Simulation summary

defect complex of an oxygen vacancy and an added nitrogen atom near the a-SiO2/a-InGaZnO4 heterointerface (model 2), 1.2 Å into the amorphous InGaZnO4 from interface 1; HSE06 hybrid DFT (remark: one site in one model; the defect moves or rebonds away from this site; a nearby site is lower; a lower state of another sort isn't counted; a lower structure may be missing; not checked against measurements); energy required to remove the N atom to a free atom, with the Fermi level at the CBM of amorphous InGaZnO4 3.75 eV
amorphous In-Ga oxide (In:Ga = 1:5), O atom (bonded to 3 Ga; 3.61 Å from the defect) at an O vacancy holding one H (charge +1; as H on metal; the missing O was bonded to 1 In and 2 Ga; nearest metals Ga at 2.0 Å, In at 2.1 Å, Ga at 3.0 Å, Ga at 3.1 Å and Ga at 3.6 Å); r2SCAN meta-GGA (remark: such values missed their lab check; a learned potential made the glass); ¹⁷O quadrupole coupling C_Q (eQV_zz/h) 5.49 MHz; asymmetry parameter η of the electric field gradient tensor 0.51
gallium zinc oxide (amorphous, 1 Ga per 2 Zn), Ga atom (bonded to 5 O; 3.88 Å from the defect) at interstitial H (charge +1; as a hydroxyl; nearest metals Ga at 2.4 Å, Zn at 2.4 Å, Zn at 2.5 Å, Zn at 2.9 Å and Zn at 3.0 Å); HSE06 on r2SCAN geometries (remark: such values missed their lab check; a learned potential made the glass; includes a lasting rearrangement of the glass); gallium-71 quadrupolar coupling C_Q 28.3 MHz
Si0.5Ge0.5(100)(2×1) with two F per dimer (one on each atom), etch step (*Ge)(*Si)(*SiF)GeF + HF(g) → (*Ge)(*Si)GeF2 + *SiHF (HF breaking the Ge-Si dimer bond), at the Ge that starts bonded to F at 1.75, Si at 2.40, Si at 2.47 and Ge at 2.44 Å, whose 2.47 Å bond breaks, 1.22 nm² cell; HSE06-D3(BJ)//r2SCAN+rVV10 (remark: its k-points omit Γ, so the gap may be too wide; one random arrangement of the alloy); calculated electronic gap of the starting thin slab model, counting surface states 1.82 eV; energy of the highest occupied state of the initial slab, referenced to vacuum -7.38 eV; slab LUMO energy vs. vacuum before the reaction step -5.55 eV; calculated HOMO–LUMO gap of the thin slab at the transition state, including surface states 1.80 eV; calculated band gap of the thin slab with adsorbed products, including surface states 1.93 eV
reaction Rh(CH2CHCHCH2)(Cp)* → Rh(cyclo[CCHCHCHCH])(CH2CHCHCH2)* + H* on Rh(211) precovered with 1.7 (Cp) per nm², 1.78 nm² cell; rev-vdW-DF2 (remark: the layer rearranges into a higher form than its reference, and a lower one may exist; the search may have missed a lower arrangement of the layer); d(C–H) at the transition state for the bond being cleaved 1.62 angstrom; magnitude of the imaginary frequency at the transition state in the rigid-slab approximation 822 cm-1; total net Bader charge of the adsorbed species in the TS geometry -0.49 e; zero-point energy correction to the forward activation energy -0.16 eV
Al(N(CH3)2)3Cl adsorbed on Al/Cu-terminated θ-CuAl2(101); rev-vdW-DF2 (remark: the surface itself rearranges); smallest bond length between Al of the adsorbate and Cu of the surface 2.60 angstrom; shortest Al-Al bond length at the adsorbate/surface interface 3.00 angstrom; smallest bond length between N of the adsorbate and Al of the surface 1.96 angstrom; longest Al-N bond length in the adsorbate 2.13 angstrom; longest C-N bond length in the adsorbate 1.50 angstrom; internal Al-Cl bond length of the adsorbate 2.23 angstrom
diamond cubic Si, substitutional Au dopant paired with interstitial F, in its lowest form at each charge; HSE06 hybrid DFT (remark: the spin is unsure); Fermi level above EV at which the stable charge state changes between 0 and -1, for a hydrostatic volume change of -1.5% 0.887 eV; Fermi level above EV at which the stable charge state changes between 0 and -1, for a hydrostatic volume change of +1.5% 0.897 eV; (0/-1) charge transition level above the VBM at -1% strain under uniaxial stress along [110], most favorable defect orientation 0.792 eV; (0/-1) charge transition level above the VBM at +1% strain under uniaxial stress along [110], most favorable defect orientation 0.842 eV
amorphous SiO2 surface at a coverage of 4.1 F atoms per nm², N atom (bonded to 2 H and C, and to Si of the surface) of intact adsorbed BuNH2, coverage 0.69 per nm²; PBEsol ΔSCF on r2SCAN+rVV10 geometries (remark: its lab check passed, but had no case like this; one small patch, and a learned potential made the glass; the surface is metastable, as it has a lower form); EB(N 1s) (adsorbate-free surface E_vac = 0, calibrated to one experimental line) 407.23 eV
post-reaction complex for the gas-phase ligand metathesis RuHCl(CO)3 + AlH3 → RuH2(CO)3 + AlH2Cl, singlet; PW6B95-D3(BJ)//ωB97X-D3(BJ) (remark: not checked against measurements); relative enthalpy at 298 K (vs. separated reactants) -276.5 kJ mol⁻¹
amorphous multicomponent oxide with In, Ga and Zn cations in a mole ratio of 3:2:1, O atom (of a hydroxyl; neighbours Ga at 1.93 Å (which has 5 O), In at 2.23 Å (6 O); H at 0.987 Å; 0.99 Å from the defect) at interstitial H (charge +1; as a hydroxyl; nearest metals Ga at 2.4 Å, In at 2.6 Å, Ga at 2.7 Å, Ga at 3.1 Å and Ga at 3.2 Å); HSE06 on r2SCAN geometries (remark: such values missed their lab check; a learned potential made the glass; includes a lasting rearrangement of the glass); ¹⁷O quadrupole coupling C_Q (eQV_zz/h) 6.32 MHz; asymmetry parameter η of the electric field gradient tensor 0.56
Ni replacing Al at the coincidence interface of RhAl(110) with O-terminated α-quartz SiO2(0001), one solute atom per 1.25 nm², matched at 10:6 surface cells, rotated by 0°, SiO2 strained by 0.9% and -1.1%; RPBE (remark: the same calculation in r2SCAN missed its lab check; an idealized interface, with no sites tried inside the SiO2; the partner has distorted; the conductor would break within itself first; the fracture surfaces are metastable; the bare oxygen-rich face may have a lower form); change in Griffith work of interfacial separation per solute atom (Rice-Wang, negative if embrittling), solute on the RhAl fracture surface -1.28 eV
wurtzite GaN, Mg-for-Ga substitution paired with a P-for-N substitution, charge 0, spin 1/2, about C3v symmetry, nucleus: Mg with 3 N at 1.99 Å and 1 P at 2.49 Å, part of the defect, 2.49 Å from the atom with the most spin; HSE06 hybrid DFT (remark: the isotropic part lacks core polarization); A_iso(²⁵Mg) 6.54 MHz; ²⁵Mg axial hyperfine parameter b (A∥ = a + 2b) -1.75 MHz
single Sb adatom at a close-packed step on the Nb(110) surface; transition-state theory on r2SCAN+rVV10 with PBEsol's prefactor (remark: this method missed its lab check on barriers; the slab's magnetism may be an artefact); rate constant k(25 °C) per path for hops along the step's lower edge 140 s⁻¹; rate constant k(100 °C) per path for hops along the step's lower edge 16000 s⁻¹; rate constant k(250 °C) per path for hops along the step's lower edge 3.4e+06 s⁻¹; rate constant k(400 °C) per path for hops along the step's lower edge 6.7e+07 s⁻¹
indium gallium oxide (amorphous, 1 In per 2 Ga), O atom (bonded to 1 In and 2 Ga; 2.67 Å from the defect) at an O vacancy holding two H (charge +2; as one H on metal and a hydroxyl; the missing O was bonded to 3 Ga; nearest metals Ga at 1.8 Å, Ga at 2.3 Å, Ga at 2.7 Å, Ga at 3.0 Å and Ga at 3.0 Å); LAK on r2SCAN geometries (remark: such values missed their lab check; a learned potential made the glass); ¹⁷O quadrupole coupling C_Q (eQV_zz/h) 3.85 MHz
clean Ir(100) surface after uptake of 0.9 F atoms/nm², removal of one surface atom as Ir(g), 1.18 nm² cell; rev-vdW-DF2//r2SCAN+rVV10 (remark: not checked against measurements; an upper bound); energy cost of removal at the easiest site found, with any ligands abstracted from the surface 8.27 eV
the reaction Al(acac)(CH3)2* → Al(acac)(CH3)* + CH3* on Mo(111), acac: acetylacetonate; optB88-vdW//rev-vdW-DF2 (remark: this method puts whole depositions too far uphill); energy of reaction with all species adsorbed separately -0.32 eV
zinc-blende InP, In on the P site, in its lowest form at each charge; HSE06 hybrid DFT; defect relaxation volume in charge state -1 at EF = E_VBM 19.8 Å3; relaxation volume at charge -1, Fermi level at the bottom of the conduction band 5.6 Å3; strain derivative of the defect formation energy, dE_f/dε, for biaxial tension in the (001) plane, q = -1, EF at the VBM -80 meV/%; rate of change of the formation energy with uniaxial-stress tensile strain along [110], q = -1, Fermi energy at the valence band edge, lowest value over orientations -60 meV/%; max ∂E_form/∂ε for [110] uniaxial stress, tension positive, maximum taken over orientations, charge state q = -1, εF = VBM -19 meV/%
cubic HfN in No. 225, Zr diffusion by exchange with a vacancy, on Hf's site, paired with a vacancy of Hf; r2SCAN meta-GGA (remark: this method missed its lab check); activation energy for diffusion with a frozen-in vacancy concentration 4.75 eV
non-crystalline Si2N2O with functional groups at areal densities of 1.7 nm⁻² (NH2), 3.4 nm⁻² (OH) and 3.4 nm⁻² (NH), etch step (*N)(*O)2Si(NH2) + HF(g) → (*O)2SiF(NH2) + *NH (HF breaking the Si-N back bond, with a neighbouring group of the surface as the proton's relay), at the Si that starts bonded to O at 1.63, O at 1.64, N at 1.71 and N at 1.72 Å, whose 1.72 Å bond breaks, 1.18 nm² cell; r2SCAN+rVV10 (remark: its edge-sharing tetrahedra may be unusually reactive; one patch of a glass that a learned potential made; one site of one small amorphous model; the surface is metastable, as it has a lower form); change in outward dipole moment per cell from the initial surface to the adsorbed products 0.09 e Å
free-standing Hf0.5Zr0.5O2 slab (parent phase: polar orthorhombic Pca21, orientation: (100), cation layers: 6), polar axis c, Hf and Zr in alternate planes, 1×2 cell, bare, doped with 2 Dy for Hf and 1 O vacancy per 51 Å² cell, dopants in the outermost cation layer at the face with the lower vacuum level before doping; one-shot HSE06 on r2SCAN+rVV10 orbitals and geometries (remark: the same calculation in r2SCAN+rVV10 missed its lab check; the doped film is only metastable; the doped film is only metastable with the dopants in the middle; includes a rearrangement of a face with the dopants in the middle); E_seg(Dy) vs. slab center, negative means segregation is favored -0.350 eV per Dy
α-Al2O3, Zn-for-Al substitution paired with an Al vacancy, in its lowest form at each charge; r2SCAN meta-GGA (remark: the spin is unsure; the supercell may bias an open shell's anisotropy; not checked against measurements); lowest of the three principal elastic dipole components, charge -1, Fermi level pinned to the VBM (positive = lattice dilation) 6.4 eV; median eigenvalue of Pij for q = -1 and EF = Ev (positive = lattice expansion) 14.4 eV; elastic dipole tensor, max. principal value (q = -1, EF at VBM, > 0 for expansion) 15.8 eV
reaction Si3H8* → SiH3SiH2SiH2* + H* on Si-terminated NbSi2(10-12) precovered with 7.8 CH3 per nm², 1.53 nm² cell; RPBE//rev-vdW-DF2 (remark: the surface itself rearranges; may include a further rebuilding of the surface; getting through the layer probably has a higher barrier; it binds differently on the clean surface); ΔEa,app (covered − clean), with gas-phase reference states 1.08 eV
dissociation of SiH3N(C(CH3)(NCH3))(CH3)* into Me-amd* and SiH3* on Co/Si-terminated CoSi2(110), Me-amd: N,N'-dimethylacetamidinate; rev-vdW-DF2 (remark: this method missed its lab check; it probably has a faster way to split; DFT didn't follow the whole path); forward activation barrier from the adsorbed reactant 0.08 eV; transition-state energy referenced to the vapor-phase reactant -0.95 eV
hydroxylated monoclinic HfO2(-111), with 2.3 terminal OH and 2.3 bridging OH per nm², reaction O-H* + SiH(NMe2)3 → O-SiH(NMe2)2* + HNMe2 (first ligand exchange), 1.31 nm² cell; HSE06-D3(BJ)//r2SCAN+rVV10 (remark: r2SCAN+rVV10 missed its lab check on barriers; a higher saddle may lie on the way; includes a rearrangement after desorption); effective activation barrier E_eff (maximum height of any state above any preceding state, desorption included) 0.46 eV